{"formula": "a-In–Ga–Zn–O with cation ratio In:Ga:Zn = 5:1:3", "case": "O atom (bonded to 2 In and 2 Zn; 3.96 Å from the defect) at an O vacancy (charge +2; the missing O was bonded to 3 In and 1 Zn; nearest metals Zn at 2.1 Å, In at 2.5 Å, In at 2.8 Å, In at 2.9 Å and Zn at 3.2 Å)", "xc": "r2SCAN meta-GGA", "remark": "such values missed their lab check; a learned potential made the glass; includes a lasting rearrangement of the glass", "quadrupole coupling C_Q of ¹⁷O [MHz]": 1.31, "field-gradient asymmetry η": 0.79}
{"formula": "amorphous Ga2O3 (a-Ga2O3)", "case": "Ga atom (neighbours O at 1.85, 1.88, 1.91, 1.95 and 2.03 Å; nearest metal Ga at 2.85 Å; 5.25 Å from the defect) at an O vacancy holding one H (charge 0; as H on metal; the missing O was bonded to 3 Ga; nearest metals Ga at 1.8 Å, Ga at 2.2 Å, Ga at 2.2 Å, Ga at 3.0 Å and Ga at 3.2 Å)", "xc": "HSE06 on r2SCAN geometries", "remark": "not checked against measurements; a learned potential made the glass; this method's Ga and In couplings were 30 to 70% too small in two measured radicals; the isotropic part lacks core polarization; this form is never the stable one in HSE06", "isotropic ⁶⁹Ga hyperfine coupling [MHz]": 52.5, "principal ⁶⁹Ga hyperfine value (smallest in size) [MHz]": 50.6, "principal ⁶⁹Ga hyperfine value (middle in size) [MHz]": 50.7, "principal ⁶⁹Ga hyperfine value (largest in size) [MHz]": 56.1}